First-principles data

compound  system  method  remark  segregation energy from a substitutional site in bulk WSi2 (negative if bound) [eV]
Sb_Si at the (211) twin boundary in C11b WSi2  Si substitutional site, 3.4 Å off the boundary plane, 1 solute/0.85 nm²  DFT-r2SCAN  not checked against measurements  0.08
P substituting for W at the coincidence interface of tetragonal WSi2(110) with Ta-terminated WC-type TaN(0001)  substituting for W 0.7 Å from the interface plane, one solute atom per 0.71 nm², matched at 4:9 surface cells, rotated by 0.2°, TaN strained by 3.1% and 2.3%  DFT-r2SCAN  not checked against measurements; an idealized interface, with no sites tried inside the TaN  -2.44